Calculated properties

1. As2Ga2HfTi (C2), Ti-site Zr, 1 in every 6 substituted: PBEsol mean density of states in a window of roughly ±0.4 eV centred on E_F 0.332 states/eV per atom
2. As2Cu4K (R-3m), As-site Si, 1 in every 8 substituted: PBE mean density of states in a window of roughly ±0.4 eV centred on E_F 0.302 states/eV per atom
3. NbS4W (P-6m2), S-site Br (next to 3 W), 1 in every 16 substituted: PBE+D3(BJ) mean density of states in a window of roughly ±0.4 eV centred on E_F 0.355 states/eV per atom
4. MgPPd5 (P4/mmm), neutral Mg-on-P antisite, 28 atoms per supercell: PBEsol mean density of states in a window of roughly ±0.4 eV centred on E_F 0.479 states/eV per atom
5. CN2Nb2Ta (P3m1), Nb-site Bi (next to 6 N), x_Bi = 25%: PBE mean density of states in a window of roughly ±0.4 eV centred on E_F 0.494 states/eV per atom
6. N4TiZr3 (P4/mmm), biaxially strained by +0.75% in the (001) plane: r2SCAN+SOC mean density of states in a window of roughly ±0.4 eV centred on E_F 0.384 states/eV per atom
7. CrMo3N4 (P-3m1), Cr-site vanadium, 1 in every 4 substituted: r2SCAN (remark: doubtful) mean density of states in a window of roughly ±0.4 eV centred on E_F 0.441 states/eV per atom
8. GeMoSi3W (P4mm), Si-site Zn (next to 4 Ge, 4 Mo, 1 Si and 1 W), biaxial ε_∥ = +2% on (001), 8.33% Zn: LDA mean density of states in a window of roughly ±0.4 eV centred on E_F 0.269 states/eV per atom
9. C3NbTaW (I4mm), neutral Ta-on-Nb antisite, 30 atoms per supercell: r2SCAN mean density of states in a window of roughly ±0.4 eV centred on E_F 0.332 states/eV per atom
10. Au, neutral Au vacancy, 27 atoms per supercell: WC (remark: doubtful) mean density of states in a window of roughly ±0.4 eV centred on E_F 0.347 states/eV per atom
11. GaSb2Sc (R-3m), Ga-site Zn, x_Zn = 25%: WC mean density of states in a window of roughly ±0.4 eV centred on E_F 0.653 states/eV per atom
12. Ni2CuInSb (P3m1): LDA mean density of states in a window of roughly ±0.4 eV centred on E_F 0.395 states/eV per atom
13. MnTe (Cmcm): r2SCAN mean density of states in a window of roughly ±0.4 eV centred on E_F 0.219 states/eV per atom, highest spin moment of any atom 4.120 Bohr magnetons; vs experiment: MnTe (NiAs type, P63/mmc): ordered moment = 5 μB (for Mn)
14. LaAuAl3 (I4mm), neutral La interstitial, 25-atom cell: PBE mean density of states in a window of roughly ±0.4 eV centred on E_F 0.378 states/eV per atom
15. Sn2Ge3Si3 (P1): PBEsol mean density of states in a window of roughly ±0.4 eV centred on E_F 0.070 states/eV per atom
16. NbSe4Te4W3 (Pm): r2SCAN+rVV10 (remark: doubtful) mean density of states in a window of roughly ±0.4 eV centred on E_F 0.294 states/eV per atom
17. epsilon-NTi2, neutral N vacancy defect, 24 atoms per supercell: LDA mean density of states in a window of roughly ±0.4 eV centred on E_F 0.625 states/eV per atom
18. C3Ge2Si3Sn2 (R3m), Sn-site As (3-fold site), 1 in every 8 substituted: PBE mean density of states in a window of roughly ±0.4 eV centred on E_F 0.159 states/eV per atom
19. In2GaAs2Sb (P3m1), neutral As vacancy (next to 1 Ga and 3 In), 24-atom cell: revPBE mean density of states in a window of roughly ±0.4 eV centred on E_F 0.186 states/eV per atom
20. L1₁-ordered CuPt: PBE mean density of states in a window of roughly ±0.4 eV centred on E_F 0.538 states/eV per atom
21. A15 Nb3Ga (Pm-3n), Si substituting for Ga, 1 in 8: PBEsol mean density of states in a window of roughly ±0.4 eV centred on E_F 1.204 states/eV per atom
22. Co9Cu5 (P3m1): rev-vdW-DF2 mean density of states in a window of roughly ±0.4 eV centred on E_F 0.915 states/eV per atom, spin polarization P close to the Fermi level -52.17 %, highest spin moment of any atom 1.567 Bohr magnetons
23. CuGe2InO6 (R3): PBE+U mean density of states in a window of roughly ±0.4 eV centred on E_F 0.043 states/eV per atom
24. mitrofanovite Pt3Te4, neutral Pt vacancy defect (next to 6 Te), 28 atoms per supercell: PBE mean density of states in a window of roughly ±0.4 eV centred on E_F 0.481 states/eV per atom